Calculated properties

Task: estimate the DFT-LDA result for Hf2CN [C2/m] (ordered, space group R-3m) (remark: doubtful: it includes the strain energy of another functional's geometry).
Answer: energy relative to the C2/m ordering -6.648 meV per atom